Calculated properties

* amorphous indium zinc oxide with an atomic In:Zn ratio of 1:1, O atom (bonded to 3 In and 1 Zn; 3.92 Å from the defect) at an O vacancy holding one H (charge -1; as H on metal; the missing O was bonded to 4 In; nearest metals In at 1.9 Å, In at 2.1 Å, In at 2.3 Å, In at 2.6 Å and Zn at 3.1 Å): HSE06 on r²SCAN geometries (remark: such values missed their lab check; a learned potential made the glass; it may ionize in a larger cell; metals trap two of the electrons, and in HSE06 such forms are almost never as stable as charge +1) ¹⁷O quadrupolar coupling constant C_Q -2.23 MHz
* In-Ga-Zn oxide (amorphous, 2:1:1 metal atomic ratio), O atom (bonded to 2 In and 1 Ga; 3.75 Å from the defect) at an O vacancy (charge 0; the missing O was bonded to 2 In and 1 Ga; nearest metals Ga at 1.6 Å, In at 1.7 Å, In at 2.2 Å, Zn at 3.8 Å and In at 3.9 Å): r2SCAN meta-GGA (remark: such values missed their lab check; a learned potential made the glass) ¹⁷O quadrupolar coupling constant C_Q 5.05 MHz, asymmetry parameter of the nuclear quadrupole interaction 0.48
* amorphous InGaZnO4, O atom (bonded to 2 In and 1 Ga; 3.02 Å from the defect) at an O vacancy holding one H (charge +1; as H on metal; the missing O was bonded to 3 In and 1 Zn; nearest metals Zn at 1.9 Å, In at 2.0 Å, In at 2.4 Å, In at 2.4 Å and Ga at 3.5 Å): LAK on r²SCAN geometries (remark: such values missed their lab check; a learned potential made the glass) ¹⁷O quadrupolar coupling constant C_Q 5.21 MHz
* In-Ga-Zn oxide (amorphous, 1:3:6 metal atomic ratio), O atom (bonded to 1 Ga and 3 Zn; 3.92 Å from the defect) at interstitial H (charge -1; as H on metal; nearest metals Zn at 1.7 Å, Zn at 1.7 Å, Zn at 2.9 Å, Ga at 3.0 Å and Zn at 3.3 Å): HSE06 on r²SCAN geometries (remark: such values missed their lab check; a learned potential made the glass; usually not the lowest form at this charge; includes a lasting rearrangement of the glass) ¹⁷O quadrupolar coupling constant C_Q 3.27 MHz
* In-Ga-Zn oxide (amorphous, 1:1:2 metal atomic ratio), O atom (bonded to 2 Ga and 1 Zn; 2.90 Å from the defect) at interstitial H (charge -1; as H on metal; nearest metals Ga at 1.6 Å, Zn at 2.1 Å, Zn at 3.0 Å, In at 3.2 Å and Zn at 3.3 Å): r2SCAN meta-GGA (remark: such values missed their lab check; a learned potential made the glass; usually not the lowest form at this charge; includes a lasting rearrangement of the glass) ¹⁷O quadrupolar coupling constant C_Q 4.51 MHz, asymmetry parameter of the nuclear quadrupole interaction 0.82
* In-Ga-Zn oxide (amorphous, 3:2:1 metal atomic ratio), O atom (bonded to 1 In, 1 Ga and 2 Zn; 2.38 Å from the defect) at interstitial H (charge -1; as H on metal; nearest metals Zn at 1.8 Å, In at 1.9 Å, Ga at 2.9 Å, Zn at 3.1 Å and In at 3.1 Å): r2SCAN meta-GGA (remark: such values missed their lab check; a learned potential made the glass; usually not the lowest form at this charge) ¹⁷O quadrupolar coupling constant C_Q -2.99 MHz, asymmetry parameter of the nuclear quadrupole interaction 0.49
* amorphous indium zinc oxide with an atomic In:Zn ratio of 2:1, O atom (bonded to 3 In and 1 Zn; 2.79 Å from the defect) at interstitial H (charge -1; as H on metal; nearest metals In at 1.8 Å, In at 1.9 Å, Zn at 2.9 Å, In at 3.0 Å and Zn at 3.4 Å): HSE06 on r²SCAN geometries (remark: such values missed their lab check; a learned potential made the glass; usually not the lowest form at this charge) ¹⁷O quadrupolar coupling constant C_Q -2.84 MHz
* amorphous indium zinc oxide with an atomic In:Zn ratio of 1:5, O atom (bonded to 4 Zn; 2.96 Å from the defect) at an O vacancy holding two H (charge 0; as two H on metals; the missing O was bonded to 1 In and 3 Zn; nearest metals Zn at 2.0 Å, Zn at 2.1 Å, In at 2.4 Å, Zn at 2.6 Å and Zn at 2.6 Å): r2SCAN meta-GGA (remark: such values missed their lab check; a learned potential made the glass) ¹⁷O quadrupolar coupling constant C_Q 2.28 MHz, asymmetry parameter of the nuclear quadrupole interaction 0.56
* In-Ga-Zn oxide (amorphous, 1:3:2 metal atomic ratio), O atom (bonded to 1 In and 2 Ga; 3.90 Å from the defect) at interstitial H (charge -1; as a hydroxyl; nearest metals Ga at 2.4 Å, Ga at 2.5 Å, Ga at 2.5 Å, Ga at 2.7 Å and In at 3.3 Å): LAK on r²SCAN geometries (remark: such values missed their lab check; a learned potential made the glass; it may ionize in a larger cell; metals trap two of the electrons, and in HSE06 such forms are almost never as stable as charge +1) ¹⁷O quadrupolar coupling constant C_Q 3.86 MHz
* In-Ga-Zn oxide (amorphous, 5:1:3 metal atomic ratio), O atom (bonded to 2 In and 2 Zn; 3.17 Å from the defect) at an O vacancy holding two H (charge +2; as one H on metal and a hydroxyl; the missing O was bonded to 3 In and 1 Zn; nearest metals In at 2.1 Å, In at 2.1 Å, In at 2.6 Å, Zn at 2.7 Å and In at 3.6 Å): HSE06 on r²SCAN geometries (remark: such values missed their lab check; a learned potential made the glass; includes a lasting rearrangement of the glass) ¹⁷O quadrupolar coupling constant C_Q -2.43 MHz
* amorphous indium gallium oxide with an atomic In:Ga ratio of 1:1, O atom (bonded to 3 Ga at 1.83 to 1.96 Å), defect-free, melt-quenched sample 3: LAK on r²SCAN geometries (remark: such values missed their lab check; a learned potential made the glass) ¹⁷O quadrupolar coupling constant C_Q 5.57 MHz
* In-Ga-Zn oxide (amorphous, 2:2:1 metal atomic ratio), O atom (bonded to 3 In at 2.08 to 2.14 Å), defect-free, melt-quenched sample 5: LAK on r²SCAN geometries (remark: such values missed their lab check; a learned potential made the glass) ¹⁷O quadrupolar coupling constant C_Q 5.67 MHz